Simulation summary

cubic PbThLi₂ [Fm3̄m]; r2SCAN; net magnetic moment μ: 0.00 Bohr magnetons per atom
K2ZrSiO5 [Pnma]; evGW0 from r2SCAN; lowest direct quasiparticle bandgap at the evGW₀ level: 6.85 eV
orthorhombic CoNiCl₄ [Imma]; r2SCAN+U; maximum on-site magnetic moment: 2.68 μB; saturation magnetisation μ_0M_s: 0.46 T; energy of the lowest non-ferromagnetic order relative to the ferromagnetic state: 2 meV per magnetic atom
tetragonal ZnCd₂BaSe₄ [I4̄2m]; r2SCAN+rVV10; volume: 26.7 A^3/atom
rhombohedral BiSbO₃ [R3̄]; r2SCAN; volume: 16.1 A^3/atom
rhombohedral MnLaON [R3̄m]; r2SCAN; volume: 15.0 A^3/atom
CeRu5Al4 [C2/m], no spin; r2SCAN; mass per unit volume: 8.64 g/cm3; cohesive energy: 5.61 eV per atom; density of states at the Fermi level: 0.313 per eV per atom
orthorhombic PbAg₂BaS₄ [I222]; HSE06; volume: 26.3 A^3/atom
tetragonal GaNiMn₂; r2SCAN; volume: 12.8 A^3/atom
Cs3CuI2F3 [P-1]; r2SCAN; volume: 34.8 A^3/atom
rutile FeF₂ [P4₂/mnm], start: HSE06; DFT (HSE06); Eg (HSE06 starting point for G₀W₀): 3.62 eV
orthorhombic Co₂NaO₄ [Pmmn]; r2SCAN; volume: 10.6 A^3/atom
tetragonal ordered PrZr₀.₅Ti₀.₅As [P4̄m2]; r2SCAN (remark: 4f moments left out); net magnetic moment μ: 0.04 Bohr magnetons per atom
tetragonal Be₃P₂ [I4̄2d]; r2SCAN; shear modulus of elasticity: 78 GPa; Young's modulus E: 182 GPa
AgPbF8 [P2/m]; r2SCAN; E_f: -1.44 eV per atom
orthorhombic BeHgF₄ [Cmcm]; HSE06; E_f: -2.44 eV per atom